Computed values

formula & system & theory & remark & result \\
\hline
amorphous oxide of In and Zn in the atomic ratio 1:5 & O atom (neighbours Zn at 1.95 Å (which has 3 O), Zn at 2.00 Å (4 O), Zn at 2.02 Å (3 O), Zn at 2.06 Å (4 O); 2.53 Å from the defect) at an O vacancy (charge +1; the missing O was bonded to 1 In and 3 Zn; nearest metals Zn at 1.3 Å, Zn at 1.7 Å, Zn at 2.3 Å, In at 2.6 Å and Zn at 3.3 Å) & HSE06 on r2SCAN geometries & a learned potential made the glass; it may ionize in a larger cell; this form is never the stable one in HSE06 & net s spin on the atom (in its PAW sphere) 0.009 electrons; net p spin on the atom (in its PAW sphere) 0.052 electrons \\
amorphous 3:1:2 indium-gallium-zinc oxide & O atom (neighbours Ga at 1.89 Å (which has 4 O), In at 2.19 Å (4 O), In at 2.20 Å (6 O), In at 2.57 Å (5 O); 3.39 Å from the defect) at an O vacancy (charge +1; the missing O was bonded to 1 In, 1 Ga and 2 Zn; nearest metals Ga at 1.8 Å, In at 2.0 Å, Zn at 2.6 Å, Zn at 2.8 Å and Zn at 2.9 Å) & r²SCAN & a learned potential made the glass; the structure isn't a minimum in HSE06; this form is never the stable one in HSE06 & net s spin on the atom (in its PAW sphere) 0.005 electrons; net p spin on the atom (in its PAW sphere) 0.061 electrons \\
amorphous oxide of In and Zn in the atomic ratio 1:2 & In atom (neighbours O at 2.08, 2.08, 2.09, 2.15 and 2.35 Å; nearest metal Zn at 3.10 Å; 4.42 Å from the defect) at an O vacancy (charge +1; the missing O was bonded to 4 In; nearest metals In at 1.9 Å, In at 2.1 Å, In at 2.5 Å, Zn at 2.9 Å and In at 2.9 Å) & LAK on r2SCAN geometries & a learned potential made the glass; it may ionize in a larger cell; this form is never the stable one in HSE06 & net s spin on the atom (in its PAW sphere) 0.001 electrons; net p spin on the atom (in its PAW sphere) 0.000 electrons; net d spin on the atom (in its PAW sphere) 0.000 electrons \\
a-InGaZnO4 (cooling rate 270 K/ps) & Ga atom (neighbours O at 1.79, 1.89 and 1.90 Å; nearest metal Ga at 2.98 Å; 1.7 Å from the defect) with the most spin in its sphere at an O vacancy (charge +1; the missing O was bonded to 1 In, 1 Ga and 2 Zn; nearest metals Ga at 1.7 Å, In at 2.4 Å, Zn at 2.4 Å, Zn at 2.9 Å and Zn at 3.4 Å) & r²SCAN & a learned potential made the glass; the structure isn't a minimum in HSE06; this form is never the stable one in HSE06 & net s spin on the atom (in its PAW sphere) 0.076 electrons; net p spin on the atom (in its PAW sphere) 0.091 electrons; net d spin on the atom (in its PAW sphere) 0.013 electrons \\
amorphous 3:2:1 indium-gallium-zinc oxide & In atom (neighbours O at 2.15, 2.15, 2.15 and 2.31 Å; H at 2.19 Å; nearest metal Ga at 2.89 Å; 1.83 Å from the defect) at an O vacancy holding one H (charge 0; as H on metal; the missing O was bonded to 1 In, 2 Ga and 1 Zn; nearest metals In at 1.8 Å, Ga at 2.0 Å, Zn at 2.2 Å, Ga at 2.5 Å and Ga at 3.5 Å) & HSE06 on r2SCAN geometries & a learned potential made the glass; it may ionize in a larger cell; this form is never the stable one in HSE06 & net s spin on the atom (in its PAW sphere) 0.050 electrons; net p spin on the atom (in its PAW sphere) 0.033 electrons; net d spin on the atom (in its PAW sphere) 0.011 electrons \\
amorphous In-Ga-Zn oxide (In:Ga:Zn = 2:1:1) & O atom (neighbours In at 2.17 Å (which has 5 O), In at 2.22 Å (6 O), In at 2.27 Å (6 O), In at 2.28 Å (6 O); 4.55 Å from the defect) at an O vacancy holding one H (charge 0; as H on metal; the missing O was bonded to 1 In, 1 Ga and 1 Zn; nearest metals Zn at 2.0 Å, Ga at 2.2 Å, In at 2.2 Å, Ga at 3.0 Å and Zn at 3.5 Å) & r²SCAN & a learned potential made the glass; the structure isn't a minimum in HSE06; it may ionize in a larger cell; this form is never the stable one in HSE06 & net s spin on the atom (in its PAW sphere) 0.003 electrons; net p spin on the atom (in its PAW sphere) 0.031 electrons \\
Ga2O3 in the amorphous phase & Ga atom (neighbours O at 1.87, 1.88, 1.89 and 2.28 Å; H at 1.69 Å; nearest metal Ga at 2.83 Å; 1.69 Å from the defect) at an O vacancy holding one H (charge 0; as H on metal; the missing O was bonded to 3 Ga; nearest metals Ga at 1.7 Å, Ga at 2.0 Å, Ga at 2.2 Å, Ga at 3.0 Å and Ga at 3.4 Å) & LAK on r2SCAN geometries & a learned potential made the glass; this form is never the stable one in HSE06 & net s spin on the atom (in its PAW sphere) 0.037 electrons; net p spin on the atom (in its PAW sphere) 0.038 electrons; net d spin on the atom (in its PAW sphere) 0.008 electrons \\
amorphous oxide of In and Ga in the atomic ratio 3:1 & Ga atom (neighbours O at 1.85, 1.86 and 1.92 Å; nearest metal In at 3.16 Å; 1.8 Å from the defect) with the most spin in its sphere at an O vacancy (charge +1; the missing O was bonded to 2 In and 1 Ga; nearest metals Ga at 1.8 Å, In at 2.5 Å, In at 2.6 Å, Ga at 2.9 Å and In at 3.6 Å) & LAK on r2SCAN geometries & a learned potential made the glass; it may ionize in a larger cell; this form is never the stable one in HSE06 & net s spin on the atom (in its PAW sphere) 0.119 electrons; net p spin on the atom (in its PAW sphere) 0.106 electrons; net d spin on the atom (in its PAW sphere) 0.000 electrons \\
amorphous oxide of Ga and Zn in the atomic ratio 1:5 & O atom (neighbours Zn at 1.94 Å (which has 3 O), Zn at 1.97 Å (4 O), Zn at 2.05 Å (4 O), Zn at 2.14 Å (4 O); 2.52 Å from the defect) at interstitial H (charge 0; as H on metal; nearest metals Zn at 1.7 Å, Zn at 1.7 Å, Zn at 2.4 Å, Ga at 3.0 Å and Ga at 3.3 Å) & LAK on r2SCAN geometries & a learned potential made the glass; this form is never the stable one in HSE06 & net s spin on the atom (in its PAW sphere) 0.005 electrons; net p spin on the atom (in its PAW sphere) 0.144 electrons \\
amorphous In-Ga-Zn oxide (In:Ga:Zn = 2:1:3) & In atom (neighbours O at 2.03, 2.16, 2.18 and 2.27 Å; nearest metal Zn at 2.80 Å; 1.98 Å from the defect) with the most spin in its sphere at an O vacancy (charge +1; the missing O was bonded to 1 In and 2 Zn; nearest metals Zn at 1.5 Å, In at 2.0 Å, Zn at 2.6 Å, Zn at 3.3 Å and Zn at 3.4 Å) & r²SCAN & a learned potential made the glass; it may ionize in a larger cell; this form is never the stable one in HSE06 & net s spin on the atom (in its PAW sphere) 0.066 electrons; net p spin on the atom (in its PAW sphere) 0.047 electrons; net d spin on the atom (in its PAW sphere) 0.015 electrons \\
amorphous In-Ga-Zn oxide (In:Ga:Zn = 5:1:6) & Ga atom (neighbours O at 1.84, 1.85, 1.86 and 1.87 Å; nearest metal Zn at 2.96 Å; 4.48 Å from the defect) at an O vacancy holding two H (charge +1; as one H on metal and a hydroxyl; the missing O was bonded to 2 In and 1 Ga; nearest metals Ga at 1.9 Å, In at 2.4 Å, In at 2.5 Å, Zn at 3.2 Å and Zn at 3.7 Å) & r²SCAN & a learned potential made the glass; this form is never the stable one in HSE06 & net s spin on the atom (in its PAW sphere) 0.004 electrons; net p spin on the atom (in its PAW sphere) 0.004 electrons; net d spin on the atom (in its PAW sphere) 0.001 electrons \\
amorphous 4:1:1 indium-gallium-zinc oxide & In atom (neighbours O at 2.02, 2.12, 2.25 and 2.43 Å; H at 1.80 Å; nearest metal In at 3.27 Å; 1.8 Å from the defect) at an O vacancy holding one H (charge 0; as H on metal; the missing O was bonded to 3 In and 1 Ga; nearest metals In at 2.1 Å, In at 2.4 Å, Ga at 2.6 Å, In at 3.0 Å and In at 3.0 Å) & HSE06 on r2SCAN geometries & a learned potential made the glass; this form is never the stable one in HSE06 & net s spin on the atom (in its PAW sphere) 0.005 electrons; net p spin on the atom (in its PAW sphere) 0.005 electrons; net d spin on the atom (in its PAW sphere) 0.001 electrons \\
amorphous 3:1:1 indium-gallium-zinc oxide & O atom (neighbours Zn at 1.94 Å (which has 4 O), Zn at 2.00 Å (4 O), In at 2.11 Å (4 O); 3.22 Å from the defect) at an O vacancy (charge +1; the missing O was bonded to 2 In and 2 Zn; nearest metals Zn at 1.7 Å, In at 2.1 Å, Zn at 2.3 Å, In at 2.4 Å and In at 3.8 Å) & r²SCAN & a learned potential made the glass; it may ionize in a larger cell; this form is never the stable one in HSE06 & net s spin on the atom (in its PAW sphere) 0.008 electrons; net p spin on the atom (in its PAW sphere) 0.086 electrons \\
amorphous In-Ga oxide (In:Ga = 2:1) & In atom (neighbours O at 2.14, 2.15, 2.17, 2.19 and 2.21 Å; nearest metal Ga at 3.31 Å; 4.74 Å from the defect) at an O vacancy (charge +1; the missing O was bonded to 3 In; nearest metals In at 1.9 Å, In at 2.1 Å, In at 2.3 Å, In at 3.4 Å and In at 3.4 Å) & LAK on r2SCAN geometries & a learned potential made the glass; this form is never the stable one in HSE06 & net s spin on the atom (in its PAW sphere) 0.005 electrons; net p spin on the atom (in its PAW sphere) 0.004 electrons; net d spin on the atom (in its PAW sphere) 0.001 electrons \\
amorphous oxide of Ga and Zn in the atomic ratio 1:1 & H atom (neighbours Zn at 1.58 Å (which has 3 O), Zn at 1.71 Å (4 O); nearest O at 2.51 and 2.73 Å) at an O vacancy holding one H (charge 0; as H on metal; the missing O was bonded to 1 Ga and 2 Zn; nearest metals Zn at 1.5 Å, Zn at 2.1 Å, Ga at 2.7 Å, Ga at 3.0 Å and Ga at 3.4 Å) & r²SCAN & a learned potential made the glass; this form is never the stable one in HSE06 & net s spin on the atom (in its PAW sphere) 0.003 electrons \\
amorphous oxide of Ga and Zn in the atomic ratio 1:2 & Zn atom (neighbours O at 1.93, 1.95, 1.98 and 2.16 Å; H at 1.85 Å; nearest metal Zn at 2.77 Å; 1.85 Å from the defect) at interstitial H (charge 0; as H on metal; nearest metals Zn at 1.9 Å, Zn at 1.9 Å, Zn at 2.8 Å, Ga at 2.9 Å and Ga at 3.4 Å) & LAK on r2SCAN geometries & a learned potential made the glass; the structure isn't a minimum in HSE06; this form is never the stable one in HSE06 & net s spin on the atom (in its PAW sphere) -0.011 electrons; net p spin on the atom (in its PAW sphere) 0.002 electrons; net d spin on the atom (in its PAW sphere) 0.059 electrons \\
amorphous 1:1:2 indium-gallium-zinc oxide & O atom (neighbours Ga at 1.82 Å (which has 4 O), Ga at 1.85 Å (3 O), Zn at 1.97 Å (4 O); 3.39 Å from the defect) at an O vacancy (charge +1; the missing O was bonded to 2 Ga and 1 Zn; nearest metals Ga at 1.9 Å, Zn at 2.6 Å, Ga at 2.9 Å, Zn at 3.1 Å and Zn at 3.2 Å) & LAK on r2SCAN geometries & a learned potential made the glass; this form is never the stable one in HSE06 & net s spin on the atom (in its PAW sphere) 0.008 electrons; net p spin on the atom (in its PAW sphere) 0.060 electrons \\
amorphous 1:3:6 indium-gallium-zinc oxide & H atom (neighbours Zn at 1.72 Å (which has 3 O), Zn at 1.76 Å (3 O); nearest O at 2.48 and 2.79 Å) at an O vacancy holding two H (charge +1; as two H on metals; the missing O was bonded to 4 Zn; nearest metals Zn at 1.8 Å, Zn at 2.1 Å, Zn at 2.5 Å, Zn at 2.8 Å and Ga at 3.4 Å) & HSE06 on r2SCAN geometries & a learned potential made the glass; the structure isn't a minimum in HSE06; this form is never the stable one in HSE06 & net s spin on the atom (in its PAW sphere) 0.102 electrons \\
amorphous In-Zn oxide (In:Zn = 1:3) & In atom (neighbours O at 2.12, 2.12, 2.16, 2.25, 2.36 and 2.41 Å; nearest metal In at 3.33 Å; 2.87 Å from the defect) at interstitial H (charge 0; as H on metal; nearest metals Zn at 1.7 Å, Zn at 1.8 Å, Zn at 2.8 Å, Zn at 2.9 Å and In at 2.9 Å) & LAK on r2SCAN geometries & a learned potential made the glass; the structure isn't a minimum in HSE06; this form is never the stable one in HSE06 & net s spin on the atom (in its PAW sphere) -0.001 electrons; net p spin on the atom (in its PAW sphere) -0.002 electrons; net d spin on the atom (in its PAW sphere) 0.000 electrons \\
amorphous 1:1:4 indium-gallium-zinc oxide & Ga atom (neighbours O at 1.83, 1.85, 1.85 and 1.87 Å; nearest metal In at 2.86 Å; 3.19 Å from the defect) at interstitial H (charge 0; as H on metal; nearest metals Zn at 1.7 Å, Zn at 1.8 Å, Ga at 3.1 Å, Ga at 3.2 Å and Zn at 3.7 Å) & LAK on r2SCAN geometries & a learned potential made the glass; the structure isn't a minimum in HSE06; this form is never the stable one in HSE06 & net s spin on the atom (in its PAW sphere) -0.003 electrons; net p spin on the atom (in its PAW sphere) -0.003 electrons; net d spin on the atom (in its PAW sphere) 0.003 electrons \\
amorphous In-Ga-Zn oxide (In:Ga:Zn = 2:3:1) & O atom (neighbours Zn at 1.98 Å (which has 4 O), In at 2.08 Å (4 O), Ga at 2.20 Å (4 O), In at 2.39 Å (6 O); 1.7 Å from the defect) at an O vacancy holding one H (charge 0; as H on metal; the missing O was bonded to 2 In and 2 Ga; nearest metals In at 1.7 Å, Zn at 1.8 Å, Ga at 2.2 Å, Ga at 3.2 Å and Ga at 3.6 Å) & r²SCAN & a learned potential made the glass; it may ionize in a larger cell; this form is never the stable one in HSE06 & net s spin on the atom (in its PAW sphere) 0.006 electrons; net p spin on the atom (in its PAW sphere) 0.093 electrons \\
amorphous In-Ga-Zn oxide (In:Ga:Zn = 1:2:1) & O atom (neighbours Ga at 1.86 Å (which has 3 O), Ga at 2.01 Å (5 O), In at 2.14 Å (6 O), Zn at 2.21 Å (5 O); 3.04 Å from the defect) at an O vacancy (charge +1; the missing O was bonded to 1 In, 2 Ga and 1 Zn; nearest metals Ga at 1.8 Å, In at 2.4 Å, Ga at 2.4 Å, Zn at 2.4 Å and Ga at 3.5 Å) & r²SCAN & a learned potential made the glass; this form is never the stable one in HSE06 & net s spin on the atom (in its PAW sphere) 0.005 electrons; net p spin on the atom (in its PAW sphere) 0.055 electrons \\
amorphous 1:4:1 indium-gallium-zinc oxide & H atom (neighbours Ga at 1.57 Å (which has 3 O), Zn at 1.66 Å (4 O); nearest O at 2.24 and 2.65 Å) at an O vacancy holding one H (charge 0; as H on metal; the missing O was bonded to 1 In, 2 Ga and 1 Zn; nearest metals Ga at 1.8 Å, Zn at 2.1 Å, In at 2.3 Å, Ga at 2.5 Å and Ga at 3.5 Å) & LAK on r2SCAN geometries & a learned potential made the glass; it may ionize in a larger cell; this form is never the stable one in HSE06 & net s spin on the atom (in its PAW sphere) 0.002 electrons \\
amorphous 1:3:2 indium-gallium-zinc oxide & Ga atom (neighbours O at 1.84, 1.85, 1.87 and 1.88 Å; nearest metal In at 3.00 Å; 2.71 Å from the defect) at interstitial H (charge 0; as H on metal; nearest metals In at 2.2 Å, Ga at 2.7 Å, Ga at 2.9 Å, Zn at 3.0 Å and Zn at 3.0 Å) & LAK on r2SCAN geometries & a learned potential made the glass; this form is never the stable one in HSE06 & net s spin on the atom (in its PAW sphere) -0.001 electrons; net p spin on the atom (in its PAW sphere) -0.003 electrons; net d spin on the atom (in its PAW sphere) -0.001 electrons \\